Calculated properties

compound & space group & case & functional & remark & result \\
\hline
surface dissociation step Hf(NH)I* + * → Hf(NH)* + I* on Hf/N-terminated HfN(100) & - & - & harmonic transition-state theory on r2SCAN+rVV10//rev-vdW-DF2 & the same calculation in rev-vdW-DF2 missed its lab check on barriers; the program warned about an electronic state; close to its periodic image, so may depend on the cell's size & log10 of the forward rate constant in s⁻¹ (200 °C) 3.7; log10 of the forward rate constant in s⁻¹ (300 °C) 5.3; log10 of the forward rate constant in s⁻¹ (400 °C) 6.3; log10 of the backward rate constant in s⁻¹ (300 °C, per site at unit coverages) 11.4 \\
Si(001) with an overlayer of Si$_{4}$O$_{5}$N$_{2}$ & - & Si atom (bonded to 2 O at 1.64 to 1.66 Å and 2 Si at 2.42 to 2.45 Å; 0.7 Å from the defect's centre; at the interface) at a Si vacancy (charge -2; 0.6 Å into the Si from the interface) in a stack & PBEsol ΔSCF on HSE06 geometries & atoms' shifts narrowly missed their lab check; one small model of the interface; atoms move off their sites; the frozen core made Si's shifts 12% too large in test molecules & core-level Si 2p binding-energy shift (relative to the same atom without the defect) 1.04 eV; initial-state part of the Si 2p shift (relative to the same atom without the defect) 0.41 eV; final-state (screening) part of the Si 2p shift (relative to the same atom without the defect) 0.63 eV \\
rutile TiO$_{2}$ with 1 Ti replaced by Ge in a supercell of 8 formula units & - & 0% biaxially strained (110) layer, C2/m symmetry, axes in the ideal rutile setting, a ≤ b & DFT (LDA) & the same calculation in PBEsol on the r2SCAN+rVV10 structure missed its lab check; for one orientation of the dopants & optical permittivity along a 6.93; optical permittivity along b 6.93; optical permittivity along c 8.23 \\
gaseous GeCl3(OPh)⁺ & - & doublet, cation of: trichloro(phenoxy)germane & ωB97X-D3(BJ) & - & largest Cl-Ge-O angle 106 degrees \\
Si0.5Ge0.5(100)-(2×1), with one H on each dimer atom & - & C atom (in C5H9O2; bonded to 3 H and C; one of 2 alike) of reacted acetylacetone (enol) (turned into C5H9O2 (with H from the slab, on Si)), coverage 0.82 per nm² & HSE06 ΔSCF on r2SCAN+rVV10 geometries & not checked against measurements; one random arrangement of the alloy; other products may be lower & core-level C 1s binding-energy shift (relative to C bonded to 3 H and C in gaseous Hacac, 1.49 Å from its heavy neighbour) -2.01 eV \\
the gas-phase reaction ZnCl(StBu) → ZnCl(SH) + Me2C=CH2 & - & - & transition-state theory on CCSD(T)//PBE0-D3(BJ) & not checked against measurements & log10 of the high-pressure rate constant in s⁻¹ (200 °C) -11.5; log10 of the high-pressure rate constant in s⁻¹ (300 °C) -7.0; log10 of the high-pressure rate constant in s⁻¹ (400 °C) -3.8 \\
Ni3Sn-type AlLa$_{3}$ & P6$_{3}$/mmc, No. 194 & geometry optimized at the r²SCAN level & LAK & - & ballistic conductance per area (across the (0001) plane) 0.380 ×10¹⁵ S/m²; ballistic conductance per area (across the (10-10) plane) 0.539 ×10¹⁵ S/m²; ballistic conductance per area (across the (11-20) plane) 0.533 ×10¹⁵ S/m²; ballistic conductance per area (across the (10-11) plane) 0.478 ×10¹⁵ S/m² \\
2H-AlN & - & yttrium incorporated on the aluminum sublattice paired with an interstitial hydrogen atom, most favourable atomic arrangement for each defect charge & DFT (r2SCAN) & not checked against measurements & lowest principal value of the elastic dipole (positive if it expands the crystal) (charge -1, Fermi level at the valence band top) 14.0 eV; middle principal value of the elastic dipole (positive if it expands the crystal) (charge -1, Fermi level at the valence band top) 22.4 eV; highest principal value of the elastic dipole (positive if it expands the crystal) (charge -1, Fermi level at the valence band top) 29.0 eV \\
disordered RuO2 layer on Ru(0001), with 3.8 OH per nm² (a model of ruthenium's native oxide) & - & reaction O-H* + Hf(NMe2)4 → O-Hf(NMe2)3* + HNMe2 (Hf(NMe2)4 = tetrakis(dimethylamido)hafnium), 1.57 nm² cell, gas at 10 Pa & transition-state theory on r2SCAN+rVV10 & this method missed its lab check on sticking probabilities; a structure isn't fully relaxed; includes a change of the surface's moments; includes a rearrangement of the surface; one patch of a glass that a learned potential made & log10 of the net rate per site in s⁻¹, ignoring competing reactions (150 °C) 4.1; log10 of the net rate per site in s⁻¹, ignoring competing reactions (250 °C) 4.1; log10 of the net rate per site in s⁻¹, ignoring competing reactions (350 °C) 4.0; log10 of the net rate per site in s⁻¹, ignoring competing reactions (450 °C) 4.0 \\
the reaction CH3NH* → CH2NH* + H* on Si-terminated TiSi(210) (axes b < c < a) & - & - & r2SCAN+rVV10//rev-vdW-DF2 & the same calculation in rev-vdW-DF2 missed its lab check & activation barrier from the adsorbed reactant 1.01 eV \\
25.9°[111] ($\bar{9}$ 16 $\bar{7}$)/($\bar{1}$ 1 0) ATGB in fcc Ir & - & - & PBEsol + Landauer transport & the same calculation in r2SCAN missed its lab check & specific resistance 0.622 fΩ m²; mean electron reflection probability (incident from the (-9 16 -7) grain) 55.1 %; mean electron reflection probability (incident from the (-1 1 0) grain) 56.1 %; Landauer conductance per area 0.8946 ×10¹⁵ S/m² \\
anatase TiO2 & - & stress-free & HSE06 on r2SCAN+rVV10 geometries & the same calculation in r2SCAN+rVV10 missed its lab check; these methods wrongly put other TiO2 phases below rutile & energy relative to the rutile phase -91.3 meV per formula unit \\
bare Si(001)-2×1 & - & band of the Si-Si stretch of SiH2 bonded to two Si (mixed with the motion of the slab's own bonds; the higher in wavenumber of 2 such; one mode per cell) at the reacting site after the step SiH2(g) → SiH2* (at the two atoms of one dimer (bare Si and bare Si)), A$_{cell}$ = 2.4 nm² & DFT-PBEsol & not checked against measurements; the product may have lower forms; rough, from few k-points & infrared intensity (per cell, summed over both in-plane directions) 3.7 km/mol \\
polar orthorhombic HfO$_{2}$ & Pca2$_{1}$, No. 29 & silicon incorporated on the hafnium sublattice paired with an interstitial hydrogen atom, charge +1, C1 symmetry, atom: the defect's H, with 1 O and 1 Hf as neighbours & DFT (r2SCAN) & - & single-atom (Einstein) wavenumber (stiffest axis, with all other atoms held) 3350 cm-1; single-atom (Einstein) wavenumber (middle axis, with all other atoms held) 1171 cm-1; single-atom (Einstein) wavenumber (softest axis, with all other atoms held) 556 cm-1 \\
oxygen vacancy (V_O) in low-density amorphous InGaZnO$_{4}$ (ρ = 5.53 g/cm³) & - & independent structural model 3 with 168 atoms & HSE06 (relaxed in HSE06) + transition-state theory with r2SCAN prefactors & a learned potential made the glass; not checked against measurements; corrected for the glass's own relaxation & activation energy of the defect's diffusivity (charge +2, 100 to 400 °C) 1.25 eV; log10 of the diffusivity's Arrhenius prefactor in cm²/s (charge +2, 100 to 400 °C) -1.9 \\
W/W$_{2}$C/W sandwich with bcc (110) leads and ~10 Å of melt-quenched W$_{2}$C & - & lowest total energy among 3 small samples, stack order bottom → top, close-packed rows aligned parallel & PBEsol with spin–orbit coupling + Landauer transport & the same calculation in r2SCAN missed its lab check on sharp joins of pure metals; a learned potential made the glass; the film has reacted with the leads & specific resistance 3.13 fΩ m²; mean electron reflection probability 69.9 %; Landauer conductance per area 0.2236 ×10¹⁵ S/m² \\
non-crystalline In–Ga–Zn oxide with [In]:[Ga]:[Zn] = 4:1:1 & - & O atom (bonded to 3 In; 3.72 Å from the defect) at interstitial H (charge +1; as a hydroxyl; nearest metals Ga at 2.4 Å, In at 2.7 Å, In at 2.7 Å, Ga at 2.9 Å and Ga at 3.1 Å) & DFT (r2SCAN) & not checked against measurements; a learned potential made the glass; without the cell's charged background, about 0.2 eV higher per unit of positive charge; with the core hole its sign may differ & initial-state O 1s binding-energy shift (relative to its element's mean in the defect-free film) -0.21 eV; initial-state O 1s binding-energy shift (relative to the same atom without the defect) 0.19 eV \\
additional zinc atom in the amorphous CaMgSi$_{2}$O$_{6}$ matrix & - & net charge +2, mean of per-cell minimum-energy sites & DFT (r2SCAN) & this method missed its lab check; a learned potential made the glass & distance from Zn to its nearest atom 1.92 Å \\
amorphous In-Ga-Zn oxide (In:Ga:Zn = 5:1:6) & - & In atom (bonded to 5 O and 1 H; to 6 O without the defect; 1.89 Å from the defect) at an O vacancy holding one H (charge +1; as H on metal; the missing O was bonded to 1 In, 1 Ga and 2 Zn; nearest metals Zn at 1.9 Å, In at 2.0 Å, Ga at 2.9 Å, Zn at 3.5 Å and Zn at 3.6 Å) & DFT (r2SCAN) & not checked against measurements; a learned potential made the glass; includes a lasting rearrangement of the glass; without the cell's charged background, about 0.2 eV higher per unit of positive charge; with the core hole its sign may differ & initial-state In 1s binding-energy shift (relative to its element's mean in the defect-free film) 0.42 eV; initial-state In 1s binding-energy shift (relative to the same atom without the defect) 0.50 eV \\
self-trapped holes (a peroxide at charge +2) in amorphous In-Ga-Zn oxide (In:Ga:Zn = 1:3:2) & - & charge +2, as a peroxide ion, with O bonded to Zn at 1.96 Å, Zn at 2.06 Å, In at 2.46 Å, and O bonded to Zn at 2.01 Å, In at 2.34 Å, Zn at 2.49 Å & DFT (r2SCAN) & a learned potential made the glass; the holes would rather be in the valence band & O-O bond length 1.512 Å; highest harmonic wavenumber of the defect's atoms, with the host held 818 cm-1; mean Bader charge of that O -0.71 e \\
dissociation of adsorbed CH$_{3}$OH into adsorbed CH$_{3}$O and H on CH$_{2}$CHCH$_{2}$-precovered Rh(111) (3.0 CH$_{2}$CHCH$_{2}$ per nm²) & - & lateral cell area: 1.01 nm² & r2SCAN+rVV10//rev-vdW-DF2 & not checked against measurements; the slab's lower magnetic state isn't used & reaction energy (each species adsorbed separately) -0.36 eV \\
the gas-phase dissociation WO2Br⁺ → WOBr + O⁺ & - & - & ωB97M-V//ωB97X-D3(BJ) & not checked against measurements & dissociation energy at 0 K 11.31 eV \\
atomic Cl adsorbed on clean Al(111) & - & 0.91/nm² coverage & r2SCAN+rVV10 & this method missed its lab check & adsorption energy (negative if bound) -3.62 eV; adsorption energy (against half a free Cl2 molecule) -2.31 eV \\
gaseous WO2Cl2 & - & 10 Pa in 100 Pa of N2 & unimolecular rate theory on ωB97M(2)//PBE0-D3(BJ) & the same calculation in ωB97M-V missed its lab check on main-group rates & log10 of an upper bound on the total one-step unimolecular decomposition rate in s⁻¹ (100 °C) -45.4; log10 of an upper bound on the total one-step unimolecular decomposition rate in s⁻¹ (200 °C) -32.5; log10 of an upper bound on the total one-step unimolecular decomposition rate in s⁻¹ (300 °C) -24.3; log10 of an upper bound on the total one-step unimolecular decomposition rate in s⁻¹ (400 °C) -18.6 \\